Computed values

[r2SCAN-D4//ωB97X-D3(BJ)] dissociative attachment process e + Rh(O)H → H⁻ + RhO in the gas phase (remark: not checked against measurements): thermodynamic threshold energy at 0 K = 2.02 eV
[B2GP-PLYP-D3(BJ)//ωB97X-D3(BJ)] gas-phase dissociative electron attachment e⁻ + SnH(NMe2) → SnH⁻ + NMe2 (remark: not checked against measurements): thermodynamic threshold energy at 0 K = 1.70 eV